{"compound": "Fe2MgSc3", "space_group": "P4/mmm, no. 123", "system": "(101) surface, 11.9 Å thin film", "method": "r2SCAN meta-GGA", "net moment [μB/atom]": 0.50}
{"compound": "YVO4 (yttrium vanadate)", "space_group": "I4_1/amd, no. 141", "system": "substitutional Ta impurity at the vanadium site, dopant: Ta, 25%", "method": "HSE06 hybrid DFT", "calculated widest gap near the Fermi level [eV]": 4.823, "calculated gap between filled and empty levels [eV]": 4.823, "measured": "undoped YVO4 (I41/amd): band gap 3.5 eV (host of activated phosphor)"}
{"compound": "GaSe2", "space_group": "P-1", "system": "sheet, 1 layer", "method": "DFT-LDA", "hole mass (harmonic mean over directions) [m_e]": 1.122}
{"compound": "Ta5W4Pt", "space_group": "P4/mmm", "method": "r2SCAN meta-GGA", "calculated band gap [eV]": 0.00}
{"compound": "Hf2N6YZr3", "space_group": "C2/m, no. 12", "system": "(100) surface, 20.6 Å thin film", "method": "r2SCAN+D3(BJ)", "density of states within about 0.2 eV of the Fermi level [states/eV per atom]": 0.295}
{"compound": "Ag2AlTe4Zn", "space_group": "I-4, no. 82", "system": "substitutional Sn impurity at the Al site, site fraction 1/4", "method": "MACE-MPA-0 (machine-learned potential)", "substitution energy [eV]": 0.37}
{"compound": "GaRhSe3", "space_group": "P2_1/m, no. 11", "system": "2D sheet, 3-layer", "method": "rVV10", "remark": "doubtful: differences from other cells or methods may come from unequal k-meshes, smearings or other settings", "cleavage energy [J/m2]": 0.41}
{"compound": "Al16Rh7Ti6", "space_group": "Fm-3m, no. 225", "method": "r2SCAN-L", "energy of formation [eV/atom]": -0.74}
{"compound": "CuNiP2Sr", "space_group": "I-4m2, no. 119", "system": "(100) surface, 6.0 Å thin film", "method": "DFT-LDA", "work function [eV]": 3.86}
{"compound": "MoNbW", "space_group": "C2/m, no. 12", "system": "(001) surface, 9.0 Å thin film", "method": "HISS+SOC", "density of states within about 0.2 eV of the Fermi level [states/eV per atom]": 0.487}
{"compound": "As2BiK4Mg4Sb", "space_group": "I4mm, no. 107", "method": "DFT (PBEsol)", "remark": "doubtful", "hole mass (harmonic mean over directions) [m_e]": 0.515}
{"compound": "CsInVCl6", "space_group": "P312", "system": "(11-20) surface, 9.8 Å film", "method": "r2SCAN+rVV10", "remark": "not the ground state; doubtful: the cell's symmetry or starting geometry may have kept it from a lower structure", "calculated band gap [eV]": 0.00}
{"compound": "O5TaV", "space_group": "Pnma, no. 62", "system": "substitutional Sn impurity at the vanadium site, site fraction 1/4", "method": "DFT (PBEsol)", "substitution energy [eV]": 6.06}
{"compound": "ITaTe4", "space_group": "P-1, no. 2", "system": "2D sheet, number of layers: 1", "method": "HSE06+D3", "mean distance to the nearest neighbour [Å]": 2.877, "height between the outermost atoms [Å]": 4.481, "lattice constant a [Å]": 6.668, "lattice constant b [Å]": 16.97}
{"compound": "AgCu2Sb2Sr", "space_group": "P-3m1, no. 164", "system": "substitutional La impurity at the Sr site, site fraction 1/4", "method": "PET-OMat-S (machine-learned potential)", "substitution energy [eV]": -0.55}
{"compound": "Hg3Se4Te2Zn3", "space_group": "Cm, no. 8", "method": "DFT (PBEsol)", "volume [Å³/atom]": 27.3}
{"compound": "Al3Fe2", "space_group": "I4/mmm, no. 139", "system": "(001) surface, 21.4 Å thin film", "method": "DFT (PBEsol)", "density of states within about 0.2 eV of the Fermi level [states/eV per atom]": 0.855, "spin polarisation near the Fermi level [%]": -5.31, "largest spin moment on one atom [μB]": 0.089}
{"compound": "V2Ni13", "space_group": "P-1", "system": "neutral Ni vacancy (site 4 of 7), 30-atom cell", "method": "HSE06 hybrid DFT", "density of states within about 0.4 eV of the Fermi level [states/eV per atom]": 0.693}
{"compound": "FeSbV", "space_group": "P6_3/mmc, no. 194", "system": "(11-20) surface, 8.7 Å thin film", "method": "r2SCAN meta-GGA", "remark": "doubtful", "work function [eV]": 4.25}
{"compound": "RbK2Bi", "space_group": "P-6m2", "method": "r2SCAN meta-GGA", "lattice constant a [Å]": 6.231, "lattice constant c [Å]": 11.25}
{"compound": "Cu2RuSc4Zn", "space_group": "R-3m, no. 166", "system": "neutral Cu-on-Ru antisite defect, 32-atom host supercell, chemical potentials taken from the elemental phases", "method": "HSE06 hybrid DFT", "remark": "doubtful: it includes the strain energy of another functional's geometry", "defect formation energy [eV]": 1.11}
{"compound": "Al2Co3Mg", "system": "(110)-oriented slab, about 8 Å thick, with thallium in place of the outermost aluminum", "method": "HSE06 hybrid DFT", "calculated band gap [eV]": 0.00}
{"compound": "CsSnF3", "space_group": "Pnma", "method": "PET-MAD-S 1.6 (machine-learned potential)", "shear modulus (Hill average) [GPa]": 9.10, "Young's modulus (Hill average) [GPa]": 23.59, "Poisson's ratio (Hill average)": 0.296, "longitudinal speed of sound in a polycrystal [km/s]": 2.601, "transverse speed of sound in a polycrystal [km/s]": 1.399, "elastic Debye temperature [K]": 165.8}
{"compound": "Cd2HgSSe2", "space_group": "I-4m2, no. 119", "method": "HSE06 hybrid DFT", "energy of formation [eV/atom]": -0.59}